DFT results

Within LC-ωPBE-D3(BJ)/SMD//B3LYP-D4, the aqueous Si–Ge cleavage reaction between HF2⁻ and Si(OSiH3)3-GeH3 (a molecular model of SiGe with a native oxide overlayer) (3 further explicit waters, etchant at 1 mol/L, associative path) (remark: this method missed its lab check; B3LYP-D4 and ωB97M-V disagree, so the saddle may be misplaced; ωB97M-V's barriers for Ge and SiGe are far above those from measured etch rates) is found to have a Gibbs free energy barrier at 25 °C (largest rise from the reactants or any preceding minimum) of 79.2 kJ mol⁻¹ and a common logarithm of the transition-state theory (TST) rate per bond per second in 1 molar etchant at 25 °C of -1.1.